First-principles data

* MgO [Fm-3m]: GGA-PBEsol highest phonon frequency at q = 0 for the cell used in the calculation 541.1 cm-1
* Al3GaB4N4As4 [P-6m2]: MACE-MPA-0+D3(BJ) (machine-learned potential) (remark: doubtful: it relaxed to a cell whose proportions differ from the given one's by over 8%) highest phonon frequency at q = 0 for the cell used in the calculation 780.8 cm-1, mixing enthalpy with respect to P-6m2 AlBNAs and P-6m2 GaBNAs 3.922 meV per atom
* Nb2LiNaO6 [R3]: GGA-PBEsol highest phonon frequency at q = 0 for the cell used in the calculation 893.2 cm-1, mixing enthalpy with respect to R3c LiNbO3 and R3c NaNbO3 16.66 meV per atom
* NaNbO3 [R3c]: GGA-PBEsol highest phonon frequency at q = 0 for the cell used in the calculation 904.5 cm-1